Simulation summary

Sr₂ZrO₄ (Pbam), +1% (010) biaxial strain; rigid-ion Morse (force field); energy relative to the unstrained structure: 1.586 meV/atom; mean in-plane normal stress in the tension-positive convention: 1.639 GPa
ordered Sn₀.₂₅Ge₀.₇₅ (P3m1), +1.6% biaxial strain parallel to (0001), zero out-of-plane strain; PET-OMat-S (machine-learned potential); energy relative to the unstrained structure: 5.055 meV/atom; mean in-plane normal stress in the tension-positive convention: 1.872 GPa
Ba₃Mo₂O₇ (I4/mmm), -3% (110) biaxial strain; PET-OMAD-S (machine-learned potential); energy relative to the unstrained structure: 20.82 meV/atom; mean in-plane normal stress in the tension-positive convention: -8.195 GPa
CuAu-ordered In₀.₅Ga₀.₅P, +1.5% (001) biaxial strain; PBE; energy relative to the unstrained structure: 3.132 meV/atom; mean in-plane normal stress in the tension-positive convention: 1.464 GPa
Ge₉Si₅ (R3m), +1.6% biaxial strain parallel to (0001), zero out-of-plane strain; GFN1-xTB (tight binding); energy relative to the unstrained structure: 6.292 meV/atom; mean in-plane normal stress in the tension-positive convention: 2.554 GPa
ordered Ta₀.₅Nb₀.₅Mo₀.₅W₀.₅N₂ (Pmm2), [100]–[010] shear strain: +4.5%; CHGNet 0.3.0 (machine-learned potential); energy relative to the unstrained structure: 4.099 meV/atom; σ_shear: 2.607 GPa
AgCuS (Cmcm), +2.4% uniaxial strain along [100]; PBEsol; energy relative to the unstrained structure: 2.199 meV/atom; longitudinal stress in uniaxial tension (+) or compression (−): 1.753 GPa
TiAlNb₅Ru₇ (Amm2), +2% uniaxial strain parallel to [010]; PBE; energy relative to the unstrained structure: 4.424 meV/atom; longitudinal stress in uniaxial tension (+) or compression (−): 4.227 GPa